Computed values

crystal & space group & theory & result \\
\hline
Ag2SnTeS2 & Imm2 & the study of doping limits (r2SCAN+rVV10, against HSE06's band edges) & p-type doping limit above the VBM -0.16 eV \\
cubic CdS & F$\bar{4}$3m & the study of doping limits (r2SCAN+rVV10, against HSE06's band edges) & p-type doping limit above the VBM -0.08 eV; CBM energy minus n-type Fermi-level pinning energy -0.87 eV \\
Zn$_2$CdTe$_3$ & Cc & the study of doping limits (r2SCAN+rVV10, against HSE06's band edges) & p-type doping limit above the VBM -0.49 eV; CBM energy minus n-type Fermi-level pinning energy 0.24 eV \\
Ti$_2$Ca$_2$BaO$_7$ & I4/mmm & the study of doping limits (r2SCAN, against HSE06's band edges) & p-type doping limit above the VBM 1.18 eV \\
CaZrN2 & R-3m & the study of doping limits (r2SCAN, against HSE06's band edges) & p-type doping limit above the VBM 0.55 eV; CBM energy minus n-type Fermi-level pinning energy -1.07 eV; larger of the n-type and p-type doping limits 0.55 eV \\
Ca2Ga2O2Se3 & Pbcn & the study of doping limits (r2SCAN, against HSE06's band edges) & p-type doping limit above the VBM 0.84 eV \\
GeSeS & P2$_1$/c & the study of doping limits (r2SCAN+rVV10, against HSE06's band edges) & p-type doping limit above the VBM 0.02 eV; CBM energy minus n-type Fermi-level pinning energy -0.03 eV; lower of the two doping limits, each measured into the gap from its band edge -0.03 eV \\
altaite (PbTe) & - & the study of doping limits (r2SCAN+rVV10, against HSE06's band edges) & p-type doping limit above the VBM -0.32 eV; CBM energy minus n-type Fermi-level pinning energy 0.06 eV \\
CdZn3S4 & I-42m & the study of doping limits (r2SCAN, against HSE06's band edges) & p-type doping limit above the VBM -0.20 eV; CBM energy minus n-type Fermi-level pinning energy -0.087 eV \\
BeAl2SiN4 & Pc & the study of doping limits (r2SCAN, against HSE06's band edges) & p-type doping limit above the VBM 2.25 eV; CBM energy minus n-type Fermi-level pinning energy 2.03 eV \\
ZnS2O6F2 & R-3 & the study of doping limits (r2SCAN+rVV10, against HSE06's band edges) & p-type doping limit above the VBM 0.95 eV \\
BaN$_6$ & P2$_1$/m & the study of doping limits (r2SCAN, against HSE06's band edges) & p-type doping limit above the VBM 2.86 eV \\
BeP$_2$ & I4$_1$/amd & the study of doping limits (r2SCAN, against HSE06's band edges) & p-type doping limit above the VBM -0.82 eV; CBM energy minus n-type Fermi-level pinning energy -1.814 eV \\
ZnCd$_3$S$_4$ & Pmn2$_1$ & the study of doping limits (r2SCAN, against HSE06's band edges) & p-type doping limit above the VBM -0.13 eV; CBM energy minus n-type Fermi-level pinning energy -0.64 eV; larger of the n-type and p-type doping limits -0.13 eV \\
Hf7TiO16 & P-1 & the study of doping limits (r2SCAN, against HSE06's band edges) & p-type doping limit above the VBM 0.96 eV \\
Mg2GaSbO6 & R3 & the study of doping limits (r2SCAN, against HSE06's band edges) & p-type doping limit above the VBM 2.15 eV; CBM energy minus n-type Fermi-level pinning energy 1.49 eV \\
BiK$_3$Te$_3$ & P2$_1$3 & the study of doping limits (r2SCAN+rVV10, against HSE06's band edges) & p-type doping limit above the VBM 0.47 eV; CBM energy minus n-type Fermi-level pinning energy 0.33 eV \\
AlAsO$_4$ & I$\bar{4}$ & the study of doping limits (r2SCAN, against HSE06's band edges) & p-type doping limit above the VBM 1.58 eV \\
half-Heusler MgLiAs & - & the study of doping limits (r2SCAN, against HSE06's band edges) & p-type doping limit above the VBM 0.16 eV; CBM energy minus n-type Fermi-level pinning energy -0.08 eV \\
YGaTeO6 & P-31c & the study of doping limits (r2SCAN, against HSE06's band edges) & p-type doping limit above the VBM 1.74 eV \\
CdAg$_2$SiTe$_4$ & I$\bar{4}$ & the study of doping limits (r2SCAN, against HSE06's band edges) & p-type doping limit above the VBM 0.16 eV; CBM energy minus n-type Fermi-level pinning energy 0.73 eV; lower of the two doping limits, each measured into the gap from its band edge 0.16 eV \\
In2TeSe4 & C2/m & the study of doping limits (r2SCAN+rVV10, against HSE06's band edges) & p-type doping limit above the VBM 0.03 eV \\
AgGePS & Pca21 & the study of doping limits (r2SCAN, against HSE06's band edges) & p-type doping limit above the VBM 0.01 eV; CBM energy minus n-type Fermi-level pinning energy 0.32 eV \\
pyrochlore Y2Ti2O7 & Fd-3m & the study of doping limits (r2SCAN, against HSE06's band edges) & p-type doping limit above the VBM 1.56 eV; CBM energy minus n-type Fermi-level pinning energy 0.43 eV; lower of the two doping limits, each measured into the gap from its band edge 0.43 eV \\
Ga$_2$GeSe & I$\bar{4}$2d & the study of doping limits (r2SCAN+rVV10, against HSE06's band edges) & p-type doping limit above the VBM 0.12 eV; CBM energy minus n-type Fermi-level pinning energy 0.22 eV; lower of the two doping limits, each measured into the gap from its band edge 0.12 eV \\
Na$_2$Se$_2$O$_7$ & P$\bar{1}$ & the study of doping limits (r2SCAN, against HSE06's band edges) & p-type doping limit above the VBM 1.25 eV \\
Al$_5$Sb$_3$Te$_3$ & Cm & the study of doping limits (r2SCAN+rVV10, against HSE06's band edges) & p-type doping limit above the VBM 0.71 eV; CBM energy minus n-type Fermi-level pinning energy 0.39 eV; lower of the two doping limits, each measured into the gap from its band edge 0.39 eV \\
SmBi3O6 & Ia-3 & the study of doping limits (r2SCAN, against HSE06's band edges) & p-type doping limit above the VBM 0.64 eV \\
W$_4$Sr$_7$O$_{19}$ & C2/m & the study of doping limits (r2SCAN, against HSE06's band edges) & p-type doping limit above the VBM 1.70 eV \\
In$_2$TeS$_2$ & I4$_1$md & the study of doping limits (r2SCAN+rVV10, against HSE06's band edges) & p-type doping limit above the VBM 0.47 eV \\
TiSr$_4$N$_4$ & P$\bar{1}$ & the study of doping limits (r2SCAN, against HSE06's band edges) & p-type doping limit above the VBM 0.33 eV; CBM energy minus n-type Fermi-level pinning energy -0.33 eV \\
In$_2$MgCu$_2$S$_5$ & I$\bar{4}$2d & the study of doping limits (r2SCAN+rVV10, against HSE06's band edges) & p-type doping limit above the VBM 0.41 eV; CBM energy minus n-type Fermi-level pinning energy 0.36 eV \\